First-principles data

crystal	symmetry	system	theory	spin polarisation near the Fermi level [%]	largest spin moment on one atom [μB]
tetragonal Al₇Ni₃Pt₂Co₂	P4/mmm	(001)-plane biaxial strain: +2%	DFT-HSE06	3.65	1.150